First-principles data

transition-state theory on RPBE with r2SCAN+rVV10's prefactor gives a single Co adatom on I-covered Cu(100) (θ_I = 0.25 ML) (remark: not checked against measurements; the added element's arrangement is assumed) an adatom hop rate per path along the easy diffusion direction at 25 °C of 2400 s⁻¹, an adatom hop rate per path along the easy diffusion direction at 100 °C of 170000 s⁻¹, an adatom hop rate per path along the easy diffusion direction at 250 °C of 2.1e+07 s⁻¹ and an adatom hop rate per path along the easy diffusion direction at 400 °C of 3.1e+08 s⁻¹.
transition-state theory on PBEsol with r2SCAN+rVV10's prefactor predicts that a fluorine adatom on ruthenium (0001) (remark: the same calculation in r2SCAN+rVV10 missed its lab check on barriers) has an adatom hop rate per path along the easy diffusion direction at 25 °C of 7.6e+10 s⁻¹ and an adatom hop rate per path along the easy diffusion direction at 100 °C of 1.6e+11 s⁻¹.